Computed values

Cs2La2ZrSe6 (C2/m) was studied in r2SCAN + spin-orbit coupling, where its magnitude of the valence-band spin splitting equals 0.00 meV, its spin-splitting parameter α of the valence band equals 0.00 eV Å, its spin splitting of the conduction band equals 0.00 meV and its CB spin-splitting coefficient α equals 0.00 eV Å. C16H10Br2O3 (P-1) was studied in r2SCAN + spin-orbit coupling, where its magnitude of the valence-band spin splitting equals 0.00 meV, its spin-splitting parameter α of the valence band equals 0.00 eV Å, its spin splitting of the conduction band equals 0.00 meV and its CB spin-splitting coefficient α equals 0.00 eV Å. monoclinic CaTiF₆ (calcium hexafluorotitanate) (C2/m) was studied in r2SCAN + spin-orbit coupling, where its magnitude of the valence-band spin splitting equals 0.00 meV, its spin-splitting parameter α of the valence band equals 0.00 eV Å, its spin splitting of the conduction band equals 0.00 meV and its CB spin-splitting coefficient α equals 0.00 eV Å. monoclinic NaGe₂O₂(AsO₄) (C2/c) was studied in r2SCAN + spin-orbit coupling, where its magnitude of the valence-band spin splitting equals 0.00 meV, its spin-splitting parameter α of the valence band equals 0.00 eV Å, its spin splitting of the conduction band equals 0.00 meV and its CB spin-splitting coefficient α equals 0.00 eV Å. Within r2SCAN + spin-orbit coupling, (H3O)(HF)F (P21/c) is found to have a magnitude of the valence-band spin splitting of 0.00 meV, a spin-splitting parameter α of the valence band of 0.00 eV Å, a spin splitting of the conduction band of 0.00 meV and a CB spin-splitting coefficient α of 0.00 eV Å. Within r2SCAN + spin-orbit coupling, monoclinic LiCuGeS₃ (P2₁/m) is found to have a magnitude of the valence-band spin splitting of 0.00 meV, a spin-splitting parameter α of the valence band of 0.00 eV Å, a spin splitting of the conduction band of 0.00 meV and a CB spin-splitting coefficient α of 0.00 eV Å. Within r2SCAN + spin-orbit coupling, cubic MgTiRhGa (F-43m) is found to have a magnitude of the valence-band spin splitting of 0.00 meV, a spin-splitting parameter α of the valence band of 0.06 eV Å, a spin splitting of the conduction band of 0.00 meV and a CB spin-splitting coefficient α of 0.06 eV Å. hexagonal LaSiO₃F (P-62c) was studied in r2SCAN + spin-orbit coupling, where its magnitude of the valence-band spin splitting equals 0.00 meV and its spin splitting of the conduction band equals 0.00 meV. Within r2SCAN + spin-orbit coupling, C14H12O2 (P-1) is found to have a magnitude of the valence-band spin splitting of 0.00 meV, a spin-splitting parameter α of the valence band of 0.00 eV Å, a spin splitting of the conduction band of 0.00 meV and a CB spin-splitting coefficient α of 0.00 eV Å. monoclinic C₁₄H₁₂Cl₃N₅Os (C2/c) was studied in r2SCAN + spin-orbit coupling, where its magnitude of the valence-band spin splitting equals 0.00 meV, its spin-splitting parameter α of the valence band equals 0.00 eV Å, its spin splitting of the conduction band equals 0.00 meV and its CB spin-splitting coefficient α equals 0.00 eV Å. Within r2SCAN + spin-orbit coupling, PbP7 (P21/c) is found to have a magnitude of the valence-band spin splitting of 0.00 meV, a spin-splitting parameter α of the valence band of 0.00 eV Å, a spin splitting of the conduction band of 0.00 meV and a CB spin-splitting coefficient α of 0.00 eV Å. Within r2SCAN + spin-orbit coupling, trigonal AcScUO₆ (P-31c) is found to have a magnitude of the valence-band spin splitting of 0.00 meV, a spin-splitting parameter α of the valence band of 0.00 eV Å, a spin splitting of the conduction band of 0.00 meV and a CB spin-splitting coefficient α of 0.00 eV Å. rhombohedral SrMgTe₂ (R-3m) was studied in r2SCAN + spin-orbit coupling, where its magnitude of the valence-band spin splitting equals 0.00 meV, its spin-splitting parameter α of the valence band equals 0.00 eV Å, its spin splitting of the conduction band equals 0.00 meV and its CB spin-splitting coefficient α equals 0.00 eV Å. tetragonal BeSO₄·4H₂O (I-4c2) was studied in r2SCAN + spin-orbit coupling, where its magnitude of the valence-band spin splitting equals 0.00 meV and its spin splitting of the conduction band equals 0.00 meV. monoclinic BeGa₂I₄ (Cm) was studied in r2SCAN + spin-orbit coupling, where its magnitude of the valence-band spin splitting equals 41 meV, its spin-splitting parameter α of the valence band equals 0.62 eV Å and its spin splitting of the conduction band equals 5 meV. Within r2SCAN + spin-orbit coupling, CsCeAuTe3 (Cmcm) is found to have a magnitude of the valence-band spin splitting of 0.00 meV, a spin-splitting parameter α of the valence band of 0.00 eV Å, a spin splitting of the conduction band of 0.00 meV and a CB spin-splitting coefficient α of 0.00 eV Å. NaAsBr4 (C2/c) was studied in r2SCAN + spin-orbit coupling, where its magnitude of the valence-band spin splitting equals 0.00 meV, its spin-splitting parameter α of the valence band equals 0.00 eV Å, its spin splitting of the conduction band equals 0.00 meV and its CB spin-splitting coefficient α equals 0.00 eV Å. Within r2SCAN + spin-orbit coupling, cubic zirconium pyrophosphate (Pa-3) is found to have a magnitude of the valence-band spin splitting of 0.00 meV, a spin-splitting parameter α of the valence band of 0.00 eV Å, a CB split-off energy of 0.011 eV, a spin splitting of the conduction band of 0.00 meV and a CB spin-splitting coefficient α of 0.00 eV Å. tetragonal Cs₂Te₄O₉ (cesium tetratellurite) (I-42d) was studied in r2SCAN + spin-orbit coupling, where its magnitude of the valence-band spin splitting equals 0.00 meV and its spin splitting of the conduction band equals 0.00 meV. Sr(NH3)2Cl2 (C2/m) was studied in r2SCAN + spin-orbit coupling, where its magnitude of the valence-band spin splitting equals 0.00 meV, its spin-splitting parameter α of the valence band equals 0.00 eV Å, its spin splitting of the conduction band equals 0.00 meV and its CB spin-splitting coefficient α equals 0.00 eV Å. Within r2SCAN + spin-orbit coupling, hexagonal LiRaSb (P6₃/mmc) is found to have a magnitude of the valence-band spin splitting of 0.00 meV, a spin-splitting parameter α of the valence band of 0.00 eV Å, a spin splitting of the conduction band of 0.00 meV and a CB spin-splitting coefficient α of 0.00 eV Å. Within r2SCAN + spin-orbit coupling, triclinic C₁₃H₁₃FN₂O₃ (P-1) is found to have a magnitude of the valence-band spin splitting of 0.00 meV, a spin-splitting parameter α of the valence band of 0.00 eV Å, a spin splitting of the conduction band of 0.00 meV and a CB spin-splitting coefficient α of 0.00 eV Å. Within r2SCAN + spin-orbit coupling, monoclinic C₁₆H₁₃Br₂ClN₂O₃ (P2₁) is found to have a magnitude of the valence-band spin splitting of 0.00 meV and a spin splitting of the conduction band of 0.00 meV. Within r2SCAN + spin-orbit coupling, tetragonal Tl₂HgCl₂F₂ (I4/mmm) is found to have a magnitude of the valence-band spin splitting of 0.00 meV, a spin-splitting parameter α of the valence band of 0.00 eV Å, a spin splitting of the conduction band of 0.00 meV and a CB spin-splitting coefficient α of 0.00 eV Å.